Sc5Y3 [P4/mmm, tetragonal] by r²SCAN => volume 28.5 Å^3/atom
MnO5S [Pnma, orthorhombic] by HSE06 => max abs(m) in Mn atomic spheres 2.29 μB
ScNi [Cmcm] by r²SCAN => Bader partial charge averaged over Sc sites 1.47 e, Bader partial charge averaged over Ni sites -1.47 e
Cl7CsK2Sn2 [Imm2, orthorhombic] by r2SCAN+rVV10 => volume 32.7 Å^3/atom
Te4Y3 [I4/mmm, tetragonal] by r2SCAN+rVV10 => nearest-neighbour Y–Te distance 3.02 Å
BaInPt2Sn [P4/nmm, tetragonal] by r²SCAN => maximum ρλ over the transport axes 53.1 ×10⁻¹⁶ Ω m²
CuSnSr [P-6m2, hexagonal] by r²SCAN => wavelength of the dip in reflectivity 420 nm, reflectance R(λ_dip) 25 %
B2La5N6 [C2/m, monoclinic] by r²SCAN => La 5d PDOS per atom integrated over occupied states 1.4, occupied La 5d band center relative to the Fermi level -2.89 eV, La 4f PDOS per atom integrated over occupied states 0.2, occupied La 4f band center relative to the Fermi level -2.28 eV, B 2p PDOS per atom integrated over occupied states 1.6, occupied B 2p band center relative to the Fermi level -4.43 eV
RbS3SiTl [C2/m, monoclinic] by r2SCAN+rVV10 shifted to the HSE06 gap => static refractive index n(0) 2.20, high-frequency dielectric constant 4.84, 589 nm refractive index 2.31, Δn(λ → ∞) 0.141, optical birefringence at 589 nm 0.176, νd 14
Ga8Mg3Pd3 [Immm, orthorhombic] by r²SCAN => imaginary part of the interband dielectric function at 0.5 eV 80, imaginary part of the interband dielectric function at 0.75 eV 59, imaginary part of the interband dielectric function at 1 eV 41, imaginary part of the interband dielectric function at 1.25 eV 31, imaginary part of the interband dielectric function at 1.5 eV 29, imaginary part of the interband dielectric function at 2 eV 27
F6Fr2NaTl [Fm-3m, cubic] by r²SCAN => Fr-site Vzz 0.00 ×10²¹ V/m², Na-site Vzz 0.00 ×10²¹ V/m², Tl-site Vzz 0.00 ×10²¹ V/m², F-site Vzz 10.1 ×10²¹ V/m², quadrupole asymmetry parameter for fluorine 0.00
C4H6N3NaO6 [P21/c, monoclinic] by HSE06 => calculated minimum vertical gap between the valence and conduction bands 5.16 eV, calculated SOC-corrected band gap 5.16 eV